Computed values

Within DD-RSH-CAM, the point defect Br$_{\mathrm{N}}$ in c-BN is found to have a Br–B nearest-neighbour bond length for charge -1 of 1.85 angstrom, a bromine displacement from the lattice site in the -1 charge state of 0.04 angstrom, a Br–B nearest-neighbour bond length for charge -2 of 1.85 angstrom and a bromine displacement from the lattice site in the -2 charge state of 0.04 angstrom.
Al(C$_{2}$H$_{5}$)$_{3}$I_ads + Cu_ads → Al(C$_{2}$H$_{5}$)$_{2}$I_ads + Cu(C$_{2}$H$_{5}$)_ads on the θ-CuAl$_{2}$(101) surface terminated by both Al and Cu was studied in optB88-vdW//rev-vdW-DF2 (remark: this method puts whole depositions too far uphill; a bond is so stretched that an adsorbate may be little more than its pieces), where its reaction energy with each species adsorbed separately equals -0.45 eV.
An O atom (neighbours In at 2.03 Å (which has 4 O), In at 2.11 Å (5 O), In at 2.13 Å (6 O); 3.08 Å from the defect) at an O vacancy (charge +2; the missing O was bonded to 2 In and 1 Ga; nearest metals Ga at 2.0 Å, In at 2.5 Å, In at 3.0 Å, In at 3.2 Å and Ga at 3.4 Å) in non-crystalline In-Ga oxide of metal composition In:Ga = 3:1 was studied in HSE06 on r²SCAN geometries (remark: such values missed their lab check; a learned potential made the glass; includes a lasting rearrangement of the glass; the sign means little, as η is near 1), where its ¹⁷O C_Q equals 3.59 MHz and its electric field gradient asymmetry parameter equals 0.91.
The Cd$_{\mathrm{Ga}}$-H$_{\mathrm{i}}$ complex in zincblende GaP (charge -1, spin 1/2, about C3v symmetry, nucleus: Ga with 4 P at 2.36 to 2.37 Å, 2.97 Å from the atom with the most spin, mean of 3 alike) was studied in HSE06 hybrid DFT (remark: this charge is never the stable one), where its atomic spin population (Voronoi partitioning) equals 0.005 electrons, its s-projected spin magnetization within the atom's PAW sphere equals 0.002 electrons, its p-projected spin magnetization within the atom's PAW sphere equals -0.001 electrons and its d-orbital spin population in the atom's PAW sphere equals 0.003 electrons.
aqueous [Ce(C2H5O7P2)(H2O)6] (dodecahedral, doublet, ligand bound by 2 phosphoryl O, protonated at alcohol O and phosphoryl O; ligand, in any protonation state: 1-hydroxyethane-1,1-diphosphonate) was studied in ωB97M-V/SMD//B3LYP-D4 with 12 explicit outer waters, where its total IAO charge on the outer water molecules equals 0.05 e.
Within HSE06//r²SCAN+rVV10, the removal of one surface atom as SiCl4(g) on Si(111) slab with Cl surface coverage of 15.6 atoms per square nanometre, built from the bare (2×2) surface with adatoms and rest atoms (1.53 nm² supercell) (remark: not checked against measurements; a rebuilt layer, which a real surface needn't reach; an upper bound) is found to have an energy cost of removal at the easiest site found, with any ligands abstracted from the surface of 0.51 eV.
a 2-atom Pd cluster on β-Si3N4(10-10) with 4.5 NH2 and 4.5 NH per nm² (unreacted with the surface) was studied in DFT (PBEsol) (remark: the same calculation in r2SCAN+rVV10 missed its lab check), where its heaped or upright form energy, taken relative to the flat-lying form equals 0.43 eV.
Within r2SCAN meta-GGA, an O atom (bonded to 3 In and 1 Zn; 2.86 Å from the defect) at interstitial H (charge +1; as a hydroxyl; nearest metals Zn at 2.3 Å, Zn at 2.4 Å, Zn at 2.6 Å, Zn at 2.6 Å and Zn at 2.6 Å) in non-crystalline In-Zn oxide of metal composition In:Zn = 1:2 (remark: such values missed their lab check; a learned potential made the glass; the sign means little, as η is near 1) is found to have a ¹⁷O C_Q of -2.28 MHz and an electric field gradient asymmetry parameter of 0.93.
An O atom (neighbours Zn at 1.85 Å (which has 3 O), In at 2.10 Å (4 O), Ga at 2.14 Å (5 O), In at 2.19 Å (6 O); 2.54 Å from the defect) at an O vacancy with one H 2.8 Å away (charge 0; as H on metal; the missing O was bonded to 1 Ga and 3 Zn; the metals nearest to the vacant site are Zn at 1.9 Å, In at 2.2 Å, Zn at 2.6 Å, Zn at 2.7 Å and Zn at 3.1 Å) in a-InGaZnO$_{4}$ (cooling rate 3 K/ps) was studied in HSE06 on r²SCAN geometries (remark: not checked against measurements; a learned potential made the glass; it may ionize in a larger cell; this form is never the stable one in HSE06), where its ¹⁷O a$_{iso}$ equals -52.1 MHz, its ¹⁷O HFC tensor principal value of least magnitude equals -43.2 MHz, its ¹⁷O hyperfine principal value (intermediate in magnitude) equals -43.5 MHz and its largest-magnitude principal value of the ¹⁷O hyperfine tensor equals -69.6 MHz.
Within r2SCAN meta-GGA, GaAlAs2 (P-4m2) with Te on 3.12% of the As sites (6.8×10²⁰ cm⁻³) (ordered alloy, periodic array of neutral dopants, at the undoped r2SCAN lattice, no spin-orbit coupling) (remark: not checked against measurements) is found to have a Γ-valley offset from the conduction band edge in the undoped material of 0.074 eV, a change with doping in the energy of the zone-centre valley relative to the conduction band edge of 0.002 eV, an E$_{C}$ at 0.94 of ΓM minus E$_{CBM}$ (undoped host) of 0.304 eV and a variation with doping of E$_{c}$ − E$_{CBM}$ for the valley at 0.94 of the way from Γ to M of -0.019 eV.
The N$_{\mathrm{O}}$-H$_{\mathrm{i}}$ complex in hexagonal La$_{2}$O$_{3}$ (charge -1, spin 1/2, on the O site with 6 La at a mean 2.73 Å, about C3v symmetry, nucleus: O with 4 La at 2.33 to 2.42 Å, 3.82 Å from the atom with the most spin, mean of 3 alike) was studied in PBEsol on HSE06 geometries (remark: this charge is never the stable one), where its ¹⁷O isotropic hyperfine coupling constant equals 0.24 MHz, its ¹⁷O anisotropic HFCC A$_{aniso}$ (A∥ = A$_{iso}$ + 2A_aniso) equals -1.75 MHz, its oxygen-17 quadrupole coupling constant (QCC) equals 0.67 MHz and its atomic spin population (Voronoi partitioning) equals 0.036 electrons.
Within DD-RSH-CAM, Ce on Al's site in Al7BN8 (Cm) (an ordered alloy, on the 4b site with 4 N neighbours at a mean 1.90 Å) (remark: not checked against measurements) is found to have a ZPL (h⁺ capture at q = 0) of 3.27 eV, a lattice relaxation energy for hole capture by the 0 charge state of 1.26 eV, an average phonon energy for hole capture in charge state 0 of 72 meV, a classical barrier for nonradiative hole capture in charge state 0 of 0.80 eV, an emission peak energy for radiative hole capture in charge state 0 of 2.01 eV and an emission FWHM at 300 K for hole capture in charge state 0 of 0.76 eV.
Within transition-state theory on rev-vdW-DF2//r²SCAN+rVV10, the reaction N-H* + N-Al(NH2)2* → (N)2Al(NH2)* + NH3 (condensation; following N-H* + AlMe3 → N-AlMe2* + CH4 and then N-AlMe2* + NH3 → N-AlMe(NH2)* + CH4 and then N-AlMe(NH2)* + NH3 → N-Al(NH2)2* + CH4; the grafted Al is bonded to one N and one NH2 of the surface) on AlN(10-10), with one NH2 on each top Al and one H on each top N (0.93 nm² cell) (remark: not checked against measurements; may be largely strain; the products lie above the transition state) is found to have a decadic logarithm of the unimolecular rate constant in s⁻¹ for barrier crossing at 100 °C of 7.0, a decadic logarithm of the unimolecular rate constant in s⁻¹ for barrier crossing at 200 °C of 8.3, a decadic logarithm of the unimolecular rate constant in s⁻¹ for barrier crossing at 300 °C of 9.1 and a decadic logarithm of the unimolecular rate constant in s⁻¹ for barrier crossing at 400 °C of 9.7.
gaseous SiH3(CH2tBu) (name: (neopentyl)silane) was studied in G0W0@ωB97X-D3(BJ)//ωB97X-D3(BJ), where its ionisation energy of occupied level 1, counted from the highest, degenerate levels grouped equals 10.8 eV, its ionisation energy of occupied level 2, counted from the highest, degenerate levels grouped equals 11.6 eV, its ionisation energy of occupied level 3, counted from the highest, degenerate levels grouped equals 12.2 eV, its ionisation energy of occupied level 4, counted from the highest, degenerate levels grouped equals 12.4 eV, its ionisation energy of occupied level 5, counted from the highest, degenerate levels grouped equals 12.5 eV and its ionisation energy of occupied level 6, counted from the highest, degenerate levels grouped equals 13.2 eV.
orthorhombic ZrO$_{2}$ (space group Pbca, antipolar) (+2% biaxial strain relative to the polar phase's (101) plane, lowest-energy orientation for this phase) was studied in r²SCAN+rVV10, where its volume/cation equals 34.55 Å³ and its (σ$_{xx}$ + σ$_{yy}$)/2 with z along the plane normal, tensile positive equals 8.2 GPa.
Migration of the In$_{\mathrm{C}}$–V$_{\mathrm{C}}$ pair in C (Fd$\bar{3}$m) (path: the lowest for long-range travel, charge -2) was studied in r2SCAN meta-GGA (remark: depends on the cell's size; this method missed its lab check), where its migration volume ΔV$_{m}$ = ∂E$_{m}$/∂P equals 6.2 Å³, its minimum ∂E$_{m}$/∂ε$_{biax}$ over orientations, (001) plane, tensile strain positive equals -522 meV/%, its rate of change of the diffusion barrier with equibiaxial tensile strain in the (001) plane, highest value over orientations equals 102 meV/%, its smallest signed change in migration barrier per unit tensile strain over all orientations, uniaxial stress along [110] equals -257 meV/% and its (∂E$_{m}$/∂ε)_max over orientations, uniaxial stress along [110], tension positive equals 290 meV/%.
An O atom (bonded to 2 In, 1 Ga and 1 Zn; to 1 In, 1 Ga and 1 Zn without the defect; 3.23 Å from the defect) at interstitial H (charge +1; as a hydroxyl; nearest metals In at 2.6 Å, In at 2.7 Å, In at 2.7 Å, Zn at 2.9 Å and Ga at 2.9 Å) in amorphous mixed oxide of indium, gallium and zinc in the atomic proportions 5:1:6 was studied in HSE06 on r²SCAN geometries (remark: such values missed their lab check; a learned potential made the glass; includes a lasting rearrangement of the glass), where its ¹⁷O C_Q equals -1.81 MHz.
Within RPBE ΔSCF on r²SCAN+rVV10 geometries, a surface Co atom (bonded to 7 Si, and to I of the adsorbate; 0.5 Å below the adsorbate-free surface's top heavy atom; one of 2 alike) beside intact adsorbed TiI4 on clean Si-Co-Si trilayer-terminated CoSi$_{2}$(111) (at a coverage of 0.91/nm²) (remark: its lab check passed, but had no case like this; partly dissociated, with a bond stretched by over 18%; its calibration, in a metal, may not carry over; at best metastable, as a reacted form is lower) is found to have a Co 2p3/2 binding energy (referenced to the Fermi level, calibrated to one measured line) of 778.38 eV.
Within HSE06 hybrid DFT, the Al$_{\mathrm{Si}}$-B$_{\mathrm{Si}}$ complex in Si$_{2}$N$_{2}$O (Cmc2$_{1}$) (charge -1, spin 1/2, about C1 symmetry, nucleus: N with 1 B at 1.62 Å, 1 Si at 1.77 Å and 1 Al at 1.90 Å, with the most spin) is found to have a p-projected spin magnetization within the atom's PAW sphere of 0.533 electrons.
Within binary-encounter-Bethe (BEB) theory on G0W0 levels//ωB97X-D3(BJ), gaseous PHF2 (name: difluorophosphine) (remark: not checked against measurements) is found to have a total electron-impact ionization cross section Q$_{ion}$(100 eV) of 5.56 Å², a total electron-impact ionization cross section Q$_{ion}$(200 eV) of 4.84 Å², a total electron-impact ionization cross section Q$_{ion}$(500 eV) of 3.07 Å² and a total electron-impact ionization cross section Q$_{ion}$(1000 eV) of 1.92 Å².
The H$_{\mathrm{i}}$-O$_{\mathrm{i}}$ complex in bixbyite In$_{2}$O$_{3}$ (Ia$\bar{3}$) (total magnetic moment 1 μB for q = 0 and 0 μB for q = -1) was studied in DD-r²SCAN (remark: one charge is never the lowest (negative U); the host also self-traps holes; such values missed their lab check), where its vertical emission energy for radiative capture of a hole by the defect in charge state -1 equals 0.89 eV.
An O atom (bonded to 2 Ga at 1.79 to 1.82 Å) in non-crystalline In-Ga oxide of metal composition In:Ga = 1:5 (defect-free quenched configuration #4) was studied in LAK on r²SCAN geometries (remark: such values missed their lab check; a learned potential made the glass), where its ¹⁷O C_Q equals -6.41 MHz.
an added boron atom in amorphous TiSi (in one cell, at the highest saddle of the easiest endless path, with nearby atoms Si 1.96, Ti 2.06, Ti 2.21, Ti 2.28, Ti 2.33 Å away, without zero-point energy) was studied in PBEsol on rescaled r²SCAN geometries (remark: not checked against measurements; the chain of hops may not join up in DFT; for H in metallic glasses such barriers are mostly above the measured ones; a learned potential made the glass), where its E$_{perm}$ per atom vs. α-rhombohedral B equals 1.56 eV and its diffusivity activation energy (E$_{a}$) equals 2.24 eV.
The point defect Au$_{\mathrm{Ca}}$ in fluorite CaF$_{2}$ was studied in DD-RSH-CAM, where its Au–F nearest-neighbour bond length for charge +3 equals 1.85 angstrom, its gold displacement from the lattice site in the +3 charge state equals 0.00 angstrom, its Au–F nearest-neighbour bond length for charge +2 equals 1.89 angstrom, its gold displacement from the lattice site in the +2 charge state equals 0.01 angstrom, its Au–F nearest-neighbour bond length for charge +1 equals 1.91 angstrom and its gold displacement from the lattice site in the +1 charge state equals 0.01 angstrom.